Calculated properties

GGA-PBE predicts that a (110) slab of MnCuZn2 (#123) (film 3.8 angstroms in thickness) has a N(E) within ~0.2 eV of EF of 0.675 states/eV per atom, a spin polarization near the Fermi level of -49.79 % and a largest local magnetic moment (spin contribution) of 3.560 μB. r²SCAN predicts that a sheet of TaMoSe4 (Cm) (1 layer) has a N(E) within ~0.2 eV of EF of 0.515 states/eV per atom. GGA-PBEsol predicts that the (110) surface of HfTi2N2O (I4mm) (4.3 Å film) has a N(E) within ~0.2 eV of EF of 0.508 states/eV per atom. GGA-PBEsol gives a (11-20) slab of Mg2Sn2As3 (#160) (film 4.0 angstroms in thickness) (remark: doubtful) a N(E) within ~0.2 eV of EF of 0.196 states/eV per atom.